Within rev-vdW-DF2//r2SCAN+rVV10, H-terminated 4H-SiC(000-1) (one H per top C atom) after adsorption of 1.0 HCl per nm² (0.98 nm² slab cell) (remark: a rebuilt layer, which a real surface needn't reach; on the hexagonally stacked one of this polytype's two terraces; r2SCAN+rVV10 missed its lab check on level shifts) is found to have a change in vacuum level on surface modification, aligned to the potential in the slab interior of 0.71 eV.
Within HSE06//r2SCAN+rVV10, bare hexagonal La2O3(0001) after exchange of 0.8 O/nm², each for 2 F (1.20 nm² slab cell) is found to have a change in vacuum level on surface modification, aligned to the potential in the slab interior of 0.03 eV.